Simulation summary

Crystal  System  Method  Rh–H bond length in the adsorbate [Å]
RhH(PF3)4 adsorbed on Rh(111) precovered with 5.7 CO per nm²  1.57 nm² cell  rev-vdW-DF2  1.82